- a-InGaZnO4 at a low density of 5.53 g/cm³, O atom (bonded to 2 In and 2 Ga; 3.18 Å from the defect) at an O vacancy holding one H (charge -1; as H on metal; the missing O was bonded to 2 In and 1 Zn; nearest metals In at 2.0 Å, In at 2.1 Å, Zn at 2.7 Å, Zn at 3.5 Å and In at 3.6 Å): LAK on r2SCAN geometries (remark: such values missed their lab check; a learned potential made the glass; it may ionize in a larger cell; metals trap two of the electrons, and in HSE06 such forms are almost never as stable as charge +1) C_Q (e²qQ/h) of ¹⁷O 1.69 MHz